When ScInAl intermetallic (#187) is calculated with r2SCAN meta-GGA, the Sc-site Vzz is -2.95 ×10²¹ V/m², the ηQ(Sc) is 0.00, the size of the Sc NMR quadrupolar coupling CQ is 15.7 MHz, the highest NQR transition frequency for Sc is 3.36 MHz, the In-site Vzz is 9.22 ×10²¹ V/m² and the ηQ(In) is 0.00.

We ran r2SCAN meta-GGA on La2Pd3Ge2 (lanthanum palladium germanide) (#12) and found that its La-site Vzz is 10.4 ×10²¹ V/m², its ηQ(La) is 0.40, its size of the La NMR quadrupolar coupling CQ is 51.7 MHz, its highest NQR transition frequency for La is 10.9 MHz, its Ge-site Vzz is -8.18 ×10²¹ V/m² and its ηQ(Ge) is 0.23.

We ran r2SCAN meta-GGA on Pd2PtZn4 intermetallic (#65) and found that its Pd-site Vzz is -2.52 ×10²¹ V/m², its ηQ(Pd) is 0.61, its size of the Pd NMR quadrupolar coupling CQ is 40.2 MHz and its highest NQR transition frequency for Pd is 11.4 MHz.

We ran r2SCAN+rVV10 on Cs2CdZnSb2 (Ibam) and found that its Zn-site Vzz is -0.89 ×10²¹ V/m², its ηQ(Zn) is 0.53, its size of the Zn NMR quadrupolar coupling CQ is 2.62 MHz, its highest NQR transition frequency for Zn is 0.748 MHz, its Sb-site Vzz is -6.67 ×10²¹ V/m² and its ηQ(Sb) is 0.27.